[r2SCAN meta-GGA] Ag2SnTiS4 (space group Pmn2_1, No. 31): volume = 23.9 Å³ per atom
[GGA-PBEsol] In3Ga3AsP5 (space group Pm): volume = 24.3 Å³ per atom